First-principles data

Compound; Case; Theory; Remark; Initial-state Ga 1s binding-energy shift (relative to its element's mean in the defect-free film) [eV]; Initial-state Ga 1s binding-energy shift (relative to the same atom without the defect) [eV]
non-crystalline Ga-Zn oxide of metal composition Ga:Zn = 1:1; "Ga atom (bonded to 5 O; to 4 O without the defect; 3.56 Å from the defect) at interstitial H (charge -1; as H on metal; nearest metals Zn at 1.6 Å, Zn at 1.7 Å, Ga at 2.8 Å, Ga at 3.3 Å and Zn at 3.4 Å)"; r²SCAN; "not checked against measurements; a learned potential made the glass; usually not the lowest form at this charge; includes a lasting rearrangement of the glass; without the cell's charged background, about 0.2 eV higher per unit of positive charge; with the core hole its sign may differ"; -0.43; -0.01
non-crystalline In-Ga oxide of metal composition In:Ga = 1:5; "Ga atom (bonded to 4 O; to 5 O without the defect; 2.87 Å from the defect) at interstitial H (charge -1; as a hydroxyl; nearest metals Ga at 2.3 Å, Ga at 2.5 Å, Ga at 2.6 Å, Ga at 2.7 Å and Ga at 2.9 Å)"; r²SCAN; "not checked against measurements; a learned potential made the glass; metals trap two of the electrons, and in HSE06 such forms are almost never as stable as charge +1; includes a lasting rearrangement of the glass; without the cell's charged background, about 0.2 eV higher per unit of positive charge; with the core hole its sign may differ"; 0.03; -0.16
non-crystalline Ga-Zn oxide of metal composition Ga:Zn = 2:1; "Ga atom (bonded to 5 O; to 4 O without the defect; 3.88 Å from the defect) at interstitial H (charge -1; as a hydroxyl; nearest metals Ga at 2.5 Å, Zn at 2.5 Å, Zn at 2.5 Å, Zn at 2.6 Å and Ga at 2.7 Å)"; r²SCAN; "not checked against measurements; a learned potential made the glass; metals trap two of the electrons; includes a lasting rearrangement of the glass; without the cell's charged background, about 0.2 eV higher per unit of positive charge; with the core hole its sign may differ"; -0.06; -0.02
non-crystalline Ga-Zn oxide of metal composition Ga:Zn = 5:1; "Ga atom (bonded to 4 O; to 5 O without the defect; 3.86 Å from the defect) at interstitial H (charge -1; as a hydroxyl; nearest metals Ga at 2.4 Å, Ga at 2.5 Å, Ga at 2.8 Å, Ga at 3.0 Å and Ga at 3.2 Å)"; r²SCAN; "not checked against measurements; a learned potential made the glass; metals trap two of the electrons; includes a lasting rearrangement of the glass; without the cell's charged background, about 0.2 eV higher per unit of positive charge; with the core hole its sign may differ"; 0.20; 0.32
amorphous In-Ga oxide (In:Ga = 1:2); "Ga atom (bonded to 5 O; 3.71 Å from the defect) at an O vacancy (charge +2; the missing O was bonded to 2 In and 2 Ga; nearest metals In at 2.0 Å, Ga at 2.3 Å, Ga at 2.4 Å, In at 2.5 Å and In at 3.5 Å)"; r²SCAN; "not checked against measurements; a learned potential made the glass; without the cell's charged background, about 0.2 eV higher per unit of positive charge; with the core hole its sign may differ"; -0.34; 0.16